- clean (110) surface of tungsten, bis(cyclopentadienyl)dimethylhafnium adsorbed on a full inhibitor layer of butanal (bound by butanal → C4H7O* + ½ H2; 4.0 per nm²), less one molecule per cell,, 1.48 nm² slab cell, gas phase at 10 Pa: transition-state theory on optB88-vdW//r2SCAN+rVV10 (remark: not checked against measurements; with estimated vibrations) base-10 logarithm of the equilibrium fractional coverage of the intact adsorbate at 250 °C, without reactions -4.7
- amorphous Al2O3 film surface with an areal OH density of 7.2/nm², H2 adsorbed on a full inhibitor layer of acetylacetone (enol) (bound by Hacac + OH* → C5H7O2* + H2O; 3.6 per nm²), 1.11 nm² slab cell, gas phase at 10 Pa: transition-state theory on HSE06-D3(BJ)//r2SCAN+rVV10 (remark: r2SCAN+rVV10 missed its lab check on layers' densities and losses; one patch of a glass that a learned potential made; the slab has a lower form) base-10 logarithm of the equilibrium fractional coverage of the intact adsorbate at 250 °C, without reactions -7.9